## a single Co adatom on two layers of pseudomorphic Pt on Ru(0001)
transition-state theory on PBEsol with r2SCAN+rVV10's prefactor results
remark: not checked against measurements; the adatom is metastable, as it's lower once it enters or rearranges the surface; the added element's arrangement is assumed
rate constant k<sub>hop</sub>(25 °C) per path, easiest direction: 4.4e+08 s⁻¹
rate constant k<sub>hop</sub>(100 °C) per path, easiest direction: 2.5e+09 s⁻¹
rate constant k<sub>hop</sub>(250 °C) per path, easiest direction: 1.8e+10 s⁻¹
rate constant k<sub>hop</sub>(400 °C) per path, easiest direction: 5.3e+10 s⁻¹

## Y/Ir(111) (single adatom)
transition-state theory on r2SCAN+rVV10 results
remark: this method missed its lab check on barriers
rate constant k<sub>hop</sub>(25 °C) per path, easiest direction: 1.3e+08 s⁻¹
rate constant k<sub>hop</sub>(100 °C) per path, easiest direction: 8.8e+08 s⁻¹
rate constant k<sub>hop</sub>(250 °C) per path, easiest direction: 8.1e+09 s⁻¹
rate constant k<sub>hop</sub>(400 °C) per path, easiest direction: 2.8e+10 s⁻¹

## Mg/Rh(100) (single adatom)
transition-state theory on r2SCAN+rVV10 results
remark: this method missed its lab check on barriers; the program warned about an electronic state
rate constant k<sub>hop</sub>(25 °C) per path, easiest direction: 3900 s⁻¹
rate constant k<sub>hop</sub>(100 °C) per path, easiest direction: 260000 s⁻¹
rate constant k<sub>hop</sub>(250 °C) per path, easiest direction: 3.2e+07 s⁻¹
rate constant k<sub>hop</sub>(400 °C) per path, easiest direction: 4.5e+08 s⁻¹

## isolated Co adatom on a pseudomorphic Pd monolayer on Cu(100)
transition-state theory on PBEsol results
remark: not checked against measurements; the adatom is partly embedded, or the surface buckles under it; probably depends on the cell's size; the added element's arrangement is assumed; the prefactor is assumed, and may be tenfold off
rate constant k<sub>hop</sub>(25 °C) per path, easiest direction: 180 s⁻¹
rate constant k<sub>hop</sub>(100 °C) per path, easiest direction: 30000 s⁻¹
rate constant k<sub>hop</sub>(250 °C) per path, easiest direction: 1.1e+07 s⁻¹
rate constant k<sub>hop</sub>(400 °C) per path, easiest direction: 3e+08 s⁻¹